compound	theory	remark	result
Fm-3m CoSi2(111) on P-3m1 SnSe2(0001)	r2SCAN+rVV10 with HSE06 band edges	this method failed a lab check: a barrier's change between two metals on one substrate	electron barrier 0.19 eV; hole barrier 1.08 eV
Cu(111) in contact with N-ended Ta₂N(0001) (ε-Fe2N type)	r2SCAN+rVV10	-	work of separation 1.98 J/m²; work of adhesion (at most twice the metal's surface energy) 1.98 J/m²; contact angle 86 degrees; spacing 1.56 Å
HfZrO₄(001) (P-1) [baddeleyite (001)] with a MoP(10-10) (P-6m2) overlayer	r2SCAN+rVV10 with HSE06 band edges	this method failed a lab check: a barrier's change between two metals on one substrate	electron barrier 1.97 eV; hole barrier 3.40 eV
double-layer Nb₃TeI₇	r2SCAN+rVV10	-	work of separation 0.262 J/m²; shear stiffness 14.3 GPa/nm; gap between the layers' outermost nuclei 3.082 Å